| Crystal | Space group | Case | Method | Remark | Result |
|---|---|---|---|---|---|
| Sc2PdCu | Fm-3m | - | optB86b-vdW | - | average DOS within approximately ±0.2 eV of the Fermi level 0.746 states/eV per atom; mean carrier speed at the Fermi energy 4.776 10⁵ m/s; isotropic shear modulus μ (Hill approximation) 39.34 GPa; E_Hill 105.2 GPa; C11 146.7 GPa; C12 87.30 GPa |
| Y4SnBiS2 | P2/m | - | hybrid DFT (HSE06) | - | average DOS within approximately ±0.2 eV of the Fermi level 0.292 states/eV per atom; isotropic shear modulus μ (Hill approximation) 41.55 GPa; E_Hill 103.8 GPa; isotropic Poisson ratio (VRH) 0.249; longitudinal wave speed c_L in a polycrystal 4.543 km s⁻¹; polycrystalline transverse sound velocity 2.626 km s⁻¹ |
| FePd6Ni2 | Fmmm, No. 69 | (001)-plane biaxial strain: -1.2% | DFT (r2SCAN) | - | average DOS within approximately ±0.2 eV of the Fermi level 0.650 states/eV per atom; spin polarization P close to the Fermi level -61.33 %; maximum spin magnetic moment on a single atom 3.411 μB |
| LaPtAl | C2/m, No. 12 | in the LaNiAl lattice | DFT (PBEsol) | - | average DOS within approximately ±0.2 eV of the Fermi level 0.511 states/eV per atom; isotropic shear modulus μ (Hill approximation) 30.51 GPa; E_Hill 84.30 GPa; isotropic Poisson ratio (VRH) 0.381; longitudinal wave speed c_L in a polycrystal 4.007 km s⁻¹; polycrystalline transverse sound velocity 1.754 km s⁻¹ |
| U2BiN2 | I4/mmm, No. 139 | - | DFT (PBEsol) | - | average DOS within approximately ±0.2 eV of the Fermi level 1.648 states/eV per atom; spin polarization P close to the Fermi level 96.09 %; maximum spin magnetic moment on a single atom 1.183 μB |
| Mn4CuPdNi2 | Cmmm, No. 65 | at a pressure of 10 GPa | DFT (PBEsol) | - | average DOS within approximately ±0.2 eV of the Fermi level 1.295 states/eV per atom; spin polarization P close to the Fermi level 31.77 %; maximum spin magnetic moment on a single atom 1.558 μB |
| BaMgCu2P2 | P-3m1, No. 164 | (10-10)-plane biaxial strain: +1.5% | DFT (r2SCAN) | - | average DOS within approximately ±0.2 eV of the Fermi level 0.092 states/eV per atom; E_strain 3.418 meV per atom; average in-plane stress (tensile positive) 1.946 GPa |
| VPd3 | Pm-3m, No. 221 | (001) biaxial strain, ε_∥ = +1%, ε_⊥ = 0 | AM05 | - | average DOS within approximately ±0.2 eV of the Fermi level 1.187 states/eV per atom; spin polarization P close to the Fermi level 88.89 %; maximum spin magnetic moment on a single atom 1.303 μB; E_strain 3.832 meV per atom; average in-plane stress (tensile positive) 4.407 GPa |
| TiPd7 | P-6m2, No. 187 | - | DFT (PBEsol) | - | average DOS within approximately ±0.2 eV of the Fermi level 1.137 states/eV per atom; isotropic shear modulus μ (Hill approximation) 59.98 GPa; E_Hill 163.9 GPa; C11 293.5 GPa; C12 168.8 GPa; C13 144.0 GPa |
| Ta2SnSe4 | Imm2 | +3.6% biaxial strain in the (100) plane | DFT (r2SCAN) | - | average DOS within approximately ±0.2 eV of the Fermi level 0.365 states/eV per atom; E_strain 18.22 meV per atom; average in-plane stress (tensile positive) 3.307 GPa |
| Y2BiO2 | I4/mmm | +1.2% uniaxial strain along [100] | DFT (LDA) | - | average DOS within approximately ±0.2 eV of the Fermi level 0.119 states/eV per atom; E_strain 0.651 meV per atom; longitudinal stress in uniaxial tension (+) or compression (−) 0.962 GPa |
| CoNi4Au3 | Cmmm | - | TASK | - | average DOS within approximately ±0.2 eV of the Fermi level 1.089 states/eV per atom; spin polarization P close to the Fermi level -75.48 %; maximum spin magnetic moment on a single atom 2.220 μB |
| CaPt2Au4 | I4/mmm, No. 139 | +1.2% uniaxial deformation along [110] | HISS | - | average DOS within approximately ±0.2 eV of the Fermi level 0.290 states/eV per atom |
| TaMoC2 | P-6m2, No. 187 | +6.75% shear deformation between [0001] and [11-20] | DFT (PBEsol) | - | average DOS within approximately ±0.2 eV of the Fermi level 0.494 states/eV per atom; mean carrier speed at the Fermi energy 3.813 10⁵ m/s; E_strain 26.09 meV per atom; τ_shear 11.11 GPa |
| Fe5Co2Pt | R3m, No. 160 | in the Fe5Co2Ni lattice | HISS | - | average DOS within approximately ±0.2 eV of the Fermi level 0.281 states/eV per atom; spin polarization P close to the Fermi level -28.05 %; maximum spin magnetic moment on a single atom 3.284 μB |
| V2AlC MAX phase | - | (10-10)-plane biaxial strain: +2.25% | vdW-DF3-opt1 | - | average DOS within approximately ±0.2 eV of the Fermi level 0.597 states/eV per atom |
| Mg2CoAl | P6_3/mmc, No. 194 | - | DFT (r2SCAN) | - | average DOS within approximately ±0.2 eV of the Fermi level 0.741 states/eV per atom; isotropic shear modulus μ (Hill approximation) 38.19 GPa; E_Hill 98.37 GPa; C11 139.8 GPa; C12 73.31 GPa; C13 53.19 GPa |
| CaAgTe2 | P4/mmm | - | vdW-DF-cx | - | average DOS within approximately ±0.2 eV of the Fermi level 0.507 states/eV per atom; mean carrier speed at the Fermi energy 5.118 10⁵ m/s |
| VCrPt6 | P4/mmm | -0.75% biaxial strain in the (001) plane | DFT (LDA) | - | average DOS within approximately ±0.2 eV of the Fermi level 0.985 states/eV per atom; spin polarization P close to the Fermi level 56.89 %; maximum spin magnetic moment on a single atom 2.880 μB |
| NbAg2 | P6/mmm, No. 191 | +1.12% shear deformation between [0001] and [1-100] | SCAN | - | average DOS within approximately ±0.2 eV of the Fermi level 0.274 states/eV per atom; mean carrier speed at the Fermi energy 5.384 10⁵ m/s |
| MgFeIr2 | Fm-3m, No. 225 | - | DFT (PBEsol) | - | average DOS within approximately ±0.2 eV of the Fermi level 0.514 states/eV per atom; mean carrier speed at the Fermi energy 4.041 10⁵ m/s; spin polarization P close to the Fermi level 70.60 %; isotropic shear modulus μ (Hill approximation) 101.0 GPa; E_Hill 262.0 GPa; C11 303.2 GPa |
| UNi2P2 | I4/mmm, No. 139 | uniaxially strained by +2.25% along [110], zero transverse strain | DFT (PBEsol) | doubtful: the average over energy may be far from the value at the Fermi level itself, and can even change the other way | average DOS within approximately ±0.2 eV of the Fermi level 1.344 states/eV per atom |
| HfZr2S3Te3 | Cm | at 6 GPa | rev-vdW-DF2 | - | average DOS within approximately ±0.2 eV of the Fermi level 0.229 states/eV per atom |
| Ti2IrAl5 | C2/m | - | hybrid DFT (HSE06) | - | average DOS within approximately ±0.2 eV of the Fermi level 0.341 states/eV per atom; isotropic shear modulus μ (Hill approximation) 74.37 GPa; E_Hill 189.7 GPa; isotropic Poisson ratio (VRH) 0.275; longitudinal wave speed c_L in a polycrystal 6.460 km s⁻¹; polycrystalline transverse sound velocity 3.598 km s⁻¹ |
| Hf2Zr4CoSn2 | Amm2, No. 38 | - | HISS | - | average DOS within approximately ±0.2 eV of the Fermi level 0.494 states/eV per atom |
| LuNiAl2 | Cmcm, No. 63 | - | AM05 | - | average DOS within approximately ±0.2 eV of the Fermi level 0.436 states/eV per atom |
| In4NPAs2 | P3m1, No. 156 | at a pressure of 1 GPa | MVS | - | average DOS within approximately ±0.2 eV of the Fermi level 0.042 states/eV per atom |
| TiCo | Pnma, No. 62 | - | BEEF-vdW | - | average DOS within approximately ±0.2 eV of the Fermi level 0.883 states/eV per atom |
| FeAlSi2 | Cmcm, No. 63 | +4.5% uniaxial deformation along [001] | TPSS | - | average DOS within approximately ±0.2 eV of the Fermi level 0.368 states/eV per atom |
| SnMoSe4 | Cm, No. 8 | at a pressure of 2 GPa | hybrid DFT (HSE06) | - | average DOS within approximately ±0.2 eV of the Fermi level 0.271 states/eV per atom |
| ZrTl6 | Fm-3m, No. 225 | - | DFT (r2SCAN) | doubtful | average DOS within approximately ±0.2 eV of the Fermi level 0.479 states/eV per atom |
| Zn2Pd6B | Fm-3m, No. 225 | - | WC | - | average DOS within approximately ±0.2 eV of the Fermi level 0.530 states/eV per atom |